DFT results

1. clean Cu(111) surface, reaction C5H7O2* + H2O → Hacac + OH* at a full inhibitor layer of acetylacetone (enol) (bound by Hacac → C5H7O2* + ½ H2; 2.7 per nm²), supercell area 1.48 nm², p_gas = 10 Pa: transition-state theory on optB88-vdW//r2SCAN+rVV10 (remark: r2SCAN+rVV10 missed its lab check on layers' densities and losses; an upper limit; from a constrained structure, not a true saddle; includes a rearrangement of the surface; with estimated vibrations) Arrhenius activation energy Ea with the adsorbed state as initial state, T = 250 °C 0.69 eV, log10 of the rate constant from the adsorbed state in s⁻¹ at 250 °C 9.1
2. non-crystalline Al2O3 with 7.2 surface OH groups per square nanometer, reaction [C2F3O2]* + Mo(CO)6 → [C2F3O2]Mo(CO)5* + CO at a full inhibitor layer of CF3COOH (bound by CF3COOH + OH* → C2O2F3* + H2O; 3.6 per nm²), supercell area 1.11 nm², p_gas = 10 Pa: transition-state theory on ωB97M-V//r2SCAN+rVV10 (remark: not checked against measurements; an unconfirmed saddle; one patch of a glass that a learned potential made; the slab has a lower form; with estimated vibrations) Arrhenius activation energy Ea with the adsorbed state as initial state, T = 250 °C 1.45 eV, log10 of the rate constant from the adsorbed state in s⁻¹ at 250 °C -1.2, lg(k_rev/s⁻¹), T = 250 °C 8.2, base-10 logarithm of the reactive sticking coefficient, 250 °C -12.4
3. non-crystalline SiO2 with 4.1 surface OH groups per square nanometer, reaction O-H* + Si(NCO)4 → O-Si(NCO)3* + HNCO, supercell area 1.45 nm², p_gas = 10 Pa: transition-state theory on optB88-vdW//r2SCAN+rVV10 (remark: r2SCAN+rVV10 missed its lab check on sticking probabilities; one patch of a glass that a learned potential made; the adsorbed and transition states count from slightly different forms of the surface; the slab has a lower form) Arrhenius activation energy Ea with the adsorbed state as initial state, T = 250 °C 1.34 eV, log10 of the rate constant from the adsorbed state in s⁻¹ at 250 °C -0.8
4. (111) face of TiN with a complete NH adlayer in the bulk-continuation nitrogen sites, reaction N-H* + Ru(EtCp)2 → N-Ru(EtCp)* + EtCpH (Ru(EtCp)2 = bis(ethylcyclopentadienyl)ruthenium), supercell area 0.93 nm², p_gas = 10 Pa: transition-state theory on rev-vdW-DF2//r2SCAN+rVV10 (remark: this method missed its lab check on sticking probabilities; a structure isn't fully relaxed; crowded by its periodic images; the path was followed in a higher electronic state) Arrhenius activation energy Ea with the adsorbed state as initial state, T = 250 °C 2.99 eV, log10 of the rate constant from the adsorbed state in s⁻¹ at 250 °C -15.1, lg(k_rev/s⁻¹), T = 250 °C 3.1, base-10 logarithm of the reactive sticking coefficient, 250 °C -25.1
5. amorphous Si3N4 with 4.3×10¹⁴ cm⁻² NH2 and 4.3×10¹⁴ cm⁻² NH, reaction N-H* + GeCl4 → N-GeCl3* + HCl, supercell area 1.16 nm², p_gas = 10 Pa: transition-state theory on ωB97M-V//r2SCAN+rVV10 (remark: r2SCAN+rVV10 missed its lab check on sticking probabilities; includes a surface proton's move; its edge-sharing tetrahedra may be unusually reactive; one patch of a glass that a learned potential made; the slab has a lower form) Arrhenius activation energy Ea with the adsorbed state as initial state, T = 250 °C 0.80 eV, log10 of the rate constant from the adsorbed state in s⁻¹ at 250 °C 4.4
6. clean Ru(0001) surface, reaction [C4H7O]* + Hf(MeCp)2Me(OMe) → Me* + [C4H7O]Hf(MeCp)2(OMe)* (Hf(MeCp)2Me(OMe) = methoxo(methyl)bis(methylcyclopentadienyl)hafnium) at a full inhibitor layer of butanal (bound by butanal → C4H7O* + ½ H2; 3.8 per nm²), less one molecule per cell,, supercell area 1.57 nm², p_gas = 10 Pa: transition-state theory on rev-vdW-DF2//r2SCAN+rVV10 (remark: not checked against measurements; an unconfirmed saddle; with estimated vibrations) Arrhenius activation energy Ea with the adsorbed state as initial state, T = 250 °C 0.64 eV, log10 of the rate constant from the adsorbed state in s⁻¹ at 250 °C 4.3, lg(k_rev/s⁻¹), T = 250 °C 0.9, log10 of the forward turnover frequency in s⁻¹ at 250 °C, neglecting the reverse reaction -2.6
7. clean W(110) surface, reaction acetone → C3H5O* + H* (by C-H scission), supercell area 1.13 nm², p_gas = 10 Pa: transition-state theory on r2SCAN+rVV10 (remark: this method missed its lab check on sticking probabilities; the adsorbed molecule has a nearly broken bond) Arrhenius activation energy Ea with the adsorbed state as initial state, T = 250 °C 0.34 eV, log₁₀ of the Arrhenius prefactor for the surface reaction starting from the adsorbed state, in s⁻¹, at 250 °C 13.2, log10 of the rate constant from the adsorbed state in s⁻¹ at 250 °C 9.9
8. non-crystalline HfO2 with 6.7 surface OH groups per square nanometer, reaction O-H* + HfCl4 → O-HfCl3* + HCl at a full inhibitor layer of trimethoxy(phenyl)silane (bound by SiPh(OMe)3 + H* → SiC8H11O2* + CH4O; 2.5 per nm²), supercell area 1.19 nm², p_gas = 10 Pa: transition-state theory on ωB97M-V//r2SCAN+rVV10 (remark: not checked against measurements; an unconfirmed saddle; one patch of a glass that a learned potential made; other bonds change too; with estimated vibrations) Arrhenius activation energy Ea with the adsorbed state as initial state, T = 250 °C 1.41 eV, log10 of the rate constant from the adsorbed state in s⁻¹ at 250 °C -0.4, lg(k_rev/s⁻¹), T = 250 °C 8.4, base-10 logarithm of the reactive sticking coefficient, 250 °C -8.2
9. clean Co(0001) surface, reaction HfCl4 → HfCl3* + Cl* at a full inhibitor layer of 3-hexyne (bound by hexyne → C6H9* + ½ H2; 3.4 per nm²), less one molecule per cell,, supercell area 1.47 nm², p_gas = 10 Pa: transition-state theory on rev-vdW-DF2//r2SCAN+rVV10 (remark: not checked against measurements; from a constrained structure, not a true saddle; the top may be a constrained point on the way into the layer; with estimated vibrations) Arrhenius activation energy Ea with the adsorbed state as initial state, T = 250 °C 0.24 eV, log10 of the rate constant from the adsorbed state in s⁻¹ at 250 °C 11.2, lg(k_rev/s⁻¹), T = 250 °C 10.5, log10 of the forward turnover frequency in s⁻¹ at 250 °C, neglecting the reverse reaction 3.1
10. model native oxide of Cu: Cu2O(100), bridging OH coverage 5.6 per nm², reaction Ru(tmm)(CO)3 → Ru(tmm)(CO)2* + CO (Ru(tmm)(CO)3 = tricarbonyl(trimethylenemethane)ruthenium) at a full inhibitor layer of 3-hexyne (bound by hexyne + H* → C6H11*; 2.8 per nm²), less one molecule per cell,, supercell area 1.43 nm², p_gas = 10 Pa: transition-state theory on rev-vdW-DF2//r2SCAN+rVV10 (remark: not checked against measurements; with estimated vibrations) Arrhenius activation energy Ea with the adsorbed state as initial state, T = 250 °C 1.96 eV, log10 of the rate constant from the adsorbed state in s⁻¹ at 250 °C -7.1, lg(k_rev/s⁻¹), T = 250 °C 8.2, EA (Arrhenius) for volatile product desorption at 250 °C 0.41 eV, 250 °C desorption rate constant of the gaseous product, as log10(k/s⁻¹) 11.8, base-10 logarithm of the reactive sticking coefficient, 250 °C -19.4
11. clean Mo(110) surface, reaction MoCl5 → MoCl4* + Cl* at a full inhibitor layer of pinacolborane (bound by HBpin → BC6H12O2* + ½ H2; 2.6 per nm²), supercell area 1.54 nm², p_gas = 10 Pa: transition-state theory on rev-vdW-DF2//r2SCAN+rVV10 (remark: not checked against measurements; an unconfirmed saddle; each molecule is taken to wait as the bound ion; the adsorbed precursor is ionized, so this holds only at about one per cell; with estimated vibrations) Arrhenius activation energy Ea with the adsorbed state as initial state, T = 400 °C 1.74 eV, log10 of the rate constant from the adsorbed state in s⁻¹ at 400 °C -1.0, log10 of the forward turnover frequency in s⁻¹ at 400 °C, neglecting the reverse reaction -1.5